DFT results

Hf6Ge in P21/c; r2SCAN meta-GGA; net moment: 0.00 μB per atom
Mo2Te3 in Cmcm; r2SCAN+rVV10 (remark: the magnetic order is undecided); net moment: 0.13 μB per atom
Co2IrB in Pnma; r2SCAN meta-GGA; net moment: 0.89 μB per atom
Zr2SnO6 in P-3m1; r2SCAN+rVV10; net moment: 0.00 μB per atom
Na3Mg2Hf2O6N in C2/m; r2SCAN meta-GGA; net moment: 0.00 μB per atom
FeRu6Sn14 in Im-3m; r2SCAN meta-GGA; net moment: 0.00 μB per atom
GdZrO4 in Pbam; r2SCAN meta-GGA; net moment: 0.00 μB per atom
Ba2CeTi3H3O6 in P63/mmc; r2SCAN meta-GGA; net moment: 0.00 μB per atom
Sc4Fe7Si6 in Im-3m; r2SCAN meta-GGA; net moment: 0.43 μB per atom
ZrNbSi2 in Pmc21; r2SCAN meta-GGA; net moment: 0.00 μB per atom
Ga2O3 in Cmc21; r2SCAN meta-GGA; net moment: 0.00 μB per atom
Ru2SiO6 in P-421m; r2SCAN meta-GGA; net moment: 0.00 μB per atom
W4CrFePtCu in Pma2; r2SCAN meta-GGA; net moment: 0.14 μB per atom
LiPb4MnTa5S11 in R3m; r2SCAN meta-GGA (remark: the magnetic order is undecided); net moment: 0.00 μB per atom
LaAlZrO5 in P4/nmm; r2SCAN meta-GGA; net moment: 0.00 μB per atom
Ge2RuO6 in Pbcn; r2SCAN meta-GGA; net moment: 0.00 μB per atom
Ti4CuO2 in Cmcm; r2SCAN meta-GGA; net moment: 0.00 μB per atom
SrMn3HfN5 in Cmcm; r2SCAN meta-GGA; net moment: 0.00 μB per atom
Sn4C in Cmcm; r2SCAN meta-GGA; net moment: 0.00 μB per atom
NaLa2Ta3O11 in Pn-3; r2SCAN meta-GGA; net moment: 0.00 μB per atom
AgCuMn2Cr2O8 in Imm2; r2SCAN+U; net moment: 0.86 μB per atom
NbWO4 in P2/c; r2SCAN+U; net moment: 0.00 μB per atom
HfZr3C2 in P4332; r2SCAN meta-GGA; net moment: 0.00 μB per atom
ZrAu2AsP in P3m1; r2SCAN+rVV10; net moment: 0.00 μB per atom
Sc4Se5 in I4/mmm; r2SCAN+rVV10; net moment: 0.00 μB per atom
Nb2PdSn2 in C2/m; r2SCAN meta-GGA; net moment: 0.00 μB per atom
YMgCH in Pnma; r2SCAN+rVV10; net moment: 0.00 μB per atom
Ni6Ir in C2/c; r2SCAN meta-GGA; net moment: 0.75 μB per atom
Ba2O(O2) in C2/m; r2SCAN meta-GGA; net moment: 0.00 μB per atom
Rb5K4Pt2C4I5 in C2/m; r2SCAN+rVV10; net moment: 0.00 μB per atom
Mg3MoN4 in P-6m2; r2SCAN meta-GGA; net moment: 0.00 μB per atom
Cu3NbO4 in P2/c; r2SCAN meta-GGA; net moment: 0.00 μB per atom